Simulation summary

tetragonal Al5Ir4Ti [#123], (110) facet, t_film = 6.2 Å by r2SCAN -> electron work function 4.83 eV
tetragonal ordered Na0.5Li0.5TiIrSn [#115] by r2SCAN -> volume 16.1 Å3/atom
tetragonal MnCrMg6O8 [#123], neutral O-site vacancy (next to 4 Mg and 2 Mn), supercell of 32 atoms by HSE06 -> density of states within about 0.4 eV of the Fermi energy 0.048 states/eV per atom, spin polarization near the Fermi level -54.00 %, total magnetic moment per cell 17.7 μB, max. atomic spin moment ms 4.322 μB
hexagonal Mn6PtFe [#187] by PBEsol+DMFT -> calculated bandgap 0.00 eV
Pb4SnS5 [C2/m], (010) surface, 8.3 Å film by r2SCAN -> E_surf 0.23 J m-2
CaCuO2 [P4/mmm], Mg substituting for Cu, 25% Mg by LDA -> density of states within about 0.4 eV of the Fermi energy 0.151 states/eV per atom
Hf4AuSnN2 [P-6m2] by SevenNet-l3i5 (machine-learned potential) -> volume 16.6 Å3/atom
hexagonal AlB2 [#191], O substitutional on B, 6.25% O-doped by r2SCAN -> density of states within about 0.4 eV of the Fermi energy 0.123 states/eV per atom
tetragonal AgNiCo2 [#139], (100) facet, t_film = 3.6 Å by r2SCAN -> net spin moment 1.21 μ_B/atom
monoclinic TeO3 [#12], atomically thin sheet, 2 monolayers by optB88-vdW -> conduction band minimum below the vacuum level 6.69 eV
monoclinic SnCuAgTe3 [#11] by PBEsol -> volume 25.3 Å3/atom
La3GaO [C2/m] by r2SCAN+D3(BJ)-ATM -> heat of formation -1.46 eV/atom
orthorhombic ordered Mg0.4Cd0.2Zn0.4Se [#44], (100) facet, t_film = 6.2 Å by LDA -> ionisation energy 6.02 eV
spinel ZnGa2O4 [Fd-3m], Cd substituting for Zn, 1 in 8 by LDA -> calculated largest energy gap near the Fermi level 2.436 eV, calculated energy gap between occupied and unoccupied states 2.436 eV
tetragonal MoWNb [#107], (110) facet, t_film = 11.2 Å by r2SCAN (remark: doubtful) -> density of states within about 0.2 eV of the Fermi energy 0.635 states/eV per atom
orthorhombic ZnLi2GeO4 [#31], (110) facet, t_film = 8.2 Å by HSE06 -> E_surf 0.72 J m-2
AlB2-type ScB2, K substitutional on Sc, site fraction 1/8 by HSE06 -> density of states within about 0.4 eV of the Fermi energy 0.213 states/eV per atom
HfZrTi2S8 [C2/m] by TASK -> calculated minimum vertical band gap 0.940 eV
monoclinic Ru7Nb6Ta [#12] by BEEF-vdW -> density of states within about 0.4 eV of the Fermi energy 0.586 states/eV per atom
trigonal In2Ti8C3N3 [#164] by r2SCAN+D3(BJ)-ATM -> heat of formation -1.30 eV/atom
MoRuGe [P-6m2], (11-20) surface, 10.5 Å film by r2SCAN+D3(BJ)+SOC (remark: doubtful: it includes the strain energy of another functional's geometry) -> E_surf 2.77 J m-2
ScTi5Zn7 [R3m] by PBEsol -> mass density 6.219 g/cm^3, avg. NN distance rNN 2.599 Å, length of lattice vector a 5.000 Å, c-axis lattice parameter 27.45 Å, Sc–neighbour distance averaged over the 14 closest atoms 2.990 Å, Ti–neighbour distance averaged over the 14 closest atoms 2.945 Å
monoclinic ordered HfS1.5Se0.5 [#6] by HSE06+D3 -> calculated bandgap 1.55 eV
tetragonal Cu4Zr6ScY [#107] by r2SCAN+D3(BJ) -> volume 19.5 Å3/atom
orthorhombic Mg2SiO4 [#36], C substitutional on O (site 1 of 4), site fraction 1/24 by LDA (remark: doubtful: it includes the strain energy of another functional's geometry) -> substitution energy E_sub 9.12 eV
V3Al [Pm-3n], Mn substituting for Al, 1 in 8 by r2SCAN (remark: doubtful) -> density of states within about 0.4 eV of the Fermi energy 1.108 states/eV per atom, total magnetic moment per cell 10.88 μB, max. atomic spin moment ms 2.411 μB
Cu2PdPt, (110)-oriented film, roughly 8 Å in thickness, outermost Cu sites occupied by Ag by PBEsol -> electron work function 5.00 eV
PrGeSi [Imma], (110) surface, 4.3 Å film by PBEsol (remark: doubtful) -> density of states within about 0.2 eV of the Fermi energy 2.430 states/eV per atom, spin polarization near the Fermi level 25.65 %, max. atomic spin moment ms 2.203 μB
monoclinic PbLi2GeS3Se [#8], (010) facet, t_film = 13.8 Å by EV93 -> ionisation energy 4.84 eV
orthorhombic Sn2MgSb2 [#36] by PBEsol -> heat of formation -0.08 eV/atom
hexagonal CrTiC [#189] by r2SCAN -> spin polarization near the Fermi level -48.11 %, max. atomic spin moment ms 1.452 μB
cubic Ag3AsSe4 [#215], Si substitutional on As, site fraction 1/4 by HSE06 (remark: doubtful: it includes the strain energy of another functional's geometry) -> substitution energy E_sub -1.15 eV